DFT results

K3Cu3As2 (space group R-3m) / HSE06 hybrid DFT / calculated E_gap: 2.03 eV
Ag2HgGeSe2S2 (space group Pmn2_1) / HSE06 hybrid DFT / calculated E_gap: 1.04 eV